Simulation summary

When the first-order saddle point on the gas-phase protolysis pathway from Al(CH$_{3}$)ClF + HF to AlClF$_{2}$ + CH$_{4}$ (singlet path) is calculated with ωB97X-D3(BJ), the Al-C distance (breaking bond) is 2.03 Å, the Al-C Mayer bond order (breaking bond) is 0.85, the H-F distance (breaking bond) is 1.07 Å, the H-F Mayer bond order (breaking bond) is 0.57, the Al-F distance (forming bond) is 1.89 Å and the Al-F Mayer bond order (forming bond) is 0.52.
When the product complex of the gas-phase ligand exchange In(CH3)3 + Al(N(CH3)2)3 → In(N(CH3)2)(CH3)2 + Al(N(CH3)2)2(CH3) (singlet) is calculated with ωB97X-D3(BJ), the Al-C distance (bond that the reaction forms) is 1.97 Å and the Al-C Mayer bond order (bond that the reaction forms) is 1.19.
When the product complex of the gas-phase ligand exchange Al(C2H5)2(CH3) + Al(CH3)3 → Al(C2H5)(CH3)2 + Al(C2H5)(CH3)2 (singlet) is calculated with ωB97X-D3(BJ), the Al-C distance (shorter bond that the reaction breaks) is 2.13 Å, the Al-C Mayer bond order (shorter bond that the reaction breaks) is 0.60, the Al-C distance (longer bond that the reaction breaks) is 3.66 Å, the Al-C Mayer bond order (longer bond that the reaction breaks) is 0.00, the Al-C distance (shorter bond that the reaction forms) is 1.96 Å and the Al-C Mayer bond order (shorter bond that the reaction forms) is 1.08.
We ran ωB97X-D3(BJ) on the reactant complex of the gas-phase ligand exchange Ru(dmpd)2 + AlCl3 → Ru(dmpd)Cl + Al(dmpd)Cl2 (singlet; dmpd: 2,4-dimethylpentadienyl) and found that its Al-C distance (bond that the reaction forms) is 2.59 Å and its Al-C Mayer bond order (bond that the reaction forms) is 0.19.